DFT results

low-density non-crystalline InGaZnO₄ (mass density 5.53 g/cm³), O atom (bonded to 2 In and 2 Zn at 1.96 to 2.17 Å), non-defective cell, melt-quench realization 1 | LAK on r²SCAN geometries (remark: such values missed their lab check; a learned potential made the glass) | ¹⁷O quadrupole coupling constant (C_Q): 2.98 MHz